r²SCAN predicts that interstitial N in Mo3Zn3N in Fd-3m has a binding energy of an extra nitrogen atom to the host lattice of -0.58 eV, a volume change on inserting one N atom of 6.6 Å^3 and a ΔM_tot of the cell on adding one N atom of 0.00 μB.

HSE06 gives NdAsO₄ (neodymium(III) arsenate) in I4₁/amd (remark: 4f levels left out) a theoretical bandgap of 6.11 eV.

r2SCAN+rVV10 gives TiPb₃O₅ in P2₁ a theoretical smallest valence-to-conduction band separation at the same k-point of 3.21 eV.

r2SCAN+rVV10 predicts that AgBiOSe in P4/nmm has a magnetic moment per atom of 0.00 μ_B/atom.

r2SCAN+rVV10 gives ScBaO₃ in Pm3̄m a cell volume per atom of 14.4 Å³ per atom.

HSE06 gives SnCdAg₂SeS₃ in Cm a theoretical smallest valence-to-conduction band separation at the same k-point of 1.12 eV and a theoretical electronic band gap Eg with SOC included of 1.12 eV.

r²SCAN gives pyrite-type GeN₂ a formation energy of 0.20 eV atom⁻¹.

r²SCAN predicts that a neutral nitrogen vacancy defect (Vac_N) in Zr₆AlN₄ in Cmcm has a change in total supercell magnetisation on introducing a vacancy of 0.00 μB.

r²SCAN predicts that the (100) surface of Sc2Ge2O7 in P-1 has an E_ads(NH₃) on a metal or metalloid ion of -1.21 eV.

HSE06, of the electrons alone, at long wavelengths gives AlSiCN in P3m1 a refraction index of 2.291 and a refractive index anisotropy (Δn) of 0.004.

r²SCAN gives FeV₂B₂ in P4/mbm a formation energy of -0.69 eV atom⁻¹.

r2SCAN+U predicts that BiW₇P₁₆O₅₆ in P1̄ (remark: the magnetic order is undecided) has a largest atomic magnetic moment of 0.98 μB, a volume magnetization μ0M of 0.10 T and a FM stabilisation energy against the most favourable competing order of 0.0 meV per magnetic atom.

r²SCAN predicts that NiAs-type barium monoxide in P6₃/mmc has an elongation of the crystal's equilibrium form of 1.009, a Wulff shape flatness of 1, an area fraction of the dominant facet family in the Wulff shape of 42 %, a mean surface energy of the equilibrium morphology of 0.68 J m-2, a formation energy of a 5-nanometer particle of -2.636 eV atom⁻¹ and a sphericity of the Wulff shape of 0.96.

r²SCAN gives Ti₄GeSb₂ in I4/mcm a cell volume per atom of 19.0 Å³ per atom.

r²SCAN gives Co₅Fe₂ in C2/m a spin polarization P of the electric current (P < 0 for minority spin) of 67 %, a smallest principal value of the plasma frequency tensor of 6.97 eV, a max. eigenvalue of the ωp tensor of 7.24 eV, a ρ × λ of 7.3 10⁻¹⁶ Ω m², a ρ0λ along the optimal transport axis of 6.4 10⁻¹⁶ Ω m² and a resistivity × electron MFP, worst axis of 8.7 10⁻¹⁶ Ω m².

r²SCAN predicts that Zr₃₂Al₄Ga₄CN₂₄ in P6̄m2 (treated as non-magnetic) has a cell volume per atom of 14.0 Å³ per atom.

r2SCAN+rVV10 predicts that BiNa₂Cs₂ in R3̄m has a theoretical bandgap of 0.00 eV.

r²SCAN gives Y2Mo4O15 in P21/c a magnetic moment per atom of 0.00 μ_B/atom.

the study of doping limits (r2SCAN, against HSE06's band edges) gives scheelite hafnium germanate an n-type Fermi-level pinning position below the conduction band edge of 1.31 eV and a p-type pinning energy relative to the VBM of 1.14 eV.

r2SCAN+rVV10 gives NbP (niobium phosphide) in P6̄m2 a crystal density of 6.46 g/cm^3, an E_coh of 6.27 eV atom⁻¹ and a density of states at the Fermi energy of 0.185 per eV per atom. As measured, NbP (β, I41md) has a density of 6.48 g/cm³.

r²SCAN predicts that InPd₂Ca₂ in C2/c has a crystal density of 5.90 g/cm^3, an energy above the lowest-energy combination of other phases of -34 meV atom⁻¹, an E_coh of 3.72 eV atom⁻¹ and a density of states at the Fermi energy of 0.28 per eV per atom.

r2SCAN+rVV10 predicts that In₃CuSb₂Te₂ in Cm has a shear modulus μ of 21 GPa and a Young's modulus of 56 GPa.

r2SCAN+rVV10 predicts that the (101̄4) surface plane of SnTl₆Br₈ in R3̄ has a surface energy γ of 0.23 J m-2.

r2SCAN+rVV10, against HSE06's band edges predicts that hydrogen in an interstitial position (Hᵢ) in Sn₅Se₄ in P2₁/c has a deepest defect transition level, from the nearer of the VBM and CBM of 0.03 eV, a donor energy level below the bottom of the conduction band of 0.03 eV, an acceptor ionization energy ΔEA from the valence band edge of 0.32 eV and a H⁺ interstitial formation energy at the valence band edge of 0.93 eV.

r2SCAN+rVV10 gives Li13Mg3 in Amm2 a shear modulus μ of 7 GPa and a Young's modulus of 19 GPa.

r²SCAN predicts that Zr2N in P-3m1 has a crystal density of 6.65 g/cm^3, an E_coh of 6.73 eV atom⁻¹ and a density of states at the Fermi energy of 0.634 per eV per atom.

r²SCAN predicts that HfSe in Fm-3m has a cell volume per atom of 19.7 Å³ per atom.

r²SCAN predicts that Ta₂Hf₂C₃S in R3m (treated as non-magnetic) has a formation energy of -0.95 eV atom⁻¹.

r²SCAN predicts that Ag₂VO₆As in P1̄ has a crystal density of 5.55 g/cm^3, an energy above the lowest-energy combination of other phases of 3 meV atom⁻¹ and an E_coh of 4.43 eV atom⁻¹.

r2SCAN+rVV10 predicts that the (210) surface of Nb3W in Fm-3m has a surface energy γ of 3.07 J m-2.

r²SCAN gives the (112̄) surface plane of GaCu₃Dy₂ in Cm a surface energy γ of 1.26 J m-2.

r²SCAN gives HgAl2Se2 in R-3m an electron DOS mass of 0.77 m₀, a DOS effective mass md* for holes of 2.96 m₀, a r2SCAN-calculated average mh* of 0.57 m₀, a minimum energy separation to the next conduction band for states near the CBM of 1.15 eV, a smallest principal value of the conduction-band effective mass tensor of 0.30 m₀ and an electron effective mass in the heaviest direction of 0.46 m₀.